Task: estimate the r²SCAN result for N_i in a supercell of m-HfO2(001) between Ti3AlC(001) electrode slabs (in the electrode's outer plane at interface 1, 7.5×10¹³ per cm²) (remark: one site in one model).
Answer: nearest-neighbour distance of the N atom (N–Al) 2 Å and Bader charge on N -2.20 e

Task: estimate the r²SCAN result for N_O in the W(110)/a-Al2O3/W(110) stack (1.4 Å from the electrode's outer plane at interface 1, at a site bonded to 1 Al + 3 W, 8.8×10¹³ per cm²) (remark: one site in one model).
Answer: nearest-neighbour distance of the N atom (N–Al) 2.05 Å